| Compound | Symmetry | Case | Theory | Remark | ⁶⁷Zn principal hyperfine coupling constant (smallest in magnitude) [MHz] | Zinc-67 hyperfine interaction along the principal axis of intermediate coupling strength [MHz] | Largest-magnitude principal value of the ⁶⁷Zn hyperfine tensor [MHz] |
|---|---|---|---|---|---|---|---|
| wurtzite OZn | - | oxygen interstitial (O$_{\mathrm{i}}$), charge +1, spin 1/2, about C1 symmetry, nucleus: Zn with 4 O at 1.91 to 2.07 Å, 2.07 Å from the atom with the most spin, mean of 2 alike | DFT-HSE06 | the isotropic part lacks core polarization | -4.15 | -8.07 | -9.10 |
| GaInO$_{4}$Zn | P2/m | defect pair of a fluorine-for-oxygen substitution and a lithium-for-zinc substitution (F$_{\mathrm{O}}$–Li$_{\mathrm{Zn}}$), Ga and Zn ordered in rows, charge +1, spin 1/2, on the O site with 3 In and 1 Zn at a mean 2.12 Å, about Cs symmetry, nucleus: Zn with 4 O at 1.93 to 1.98 Å, 2.53 Å from the atom with the most spin | DFT-HSE06 | the isotropic part lacks core polarization | -13.7 | -19.8 | -20.8 |